* PbSr2SiCl2 (space group C2/c): hybrid DFT (HSE06) (remark: doubtful: the cell and its end members may not have kept one structure) mixing energy relative to Sr3SiCl2 and Pb3SiCl2 in the Immm structure -169.7 meV atom⁻¹
* Pb2SrSiCl2 (space group C2/m): DFT (r2SCAN) (remark: doubtful: the cell and its end members may not have kept one structure) mixing energy relative to Sr3SiCl2 and Pb3SiCl2 in the Immm structure -171.3 meV atom⁻¹
* Pb5SrSi2Cl4 (space group C2/m): HISS (remark: doubtful: the cell and its end members may not have kept one structure) mixing energy relative to Sr3SiCl2 and Pb3SiCl2 in the Immm structure -89.90 meV atom⁻¹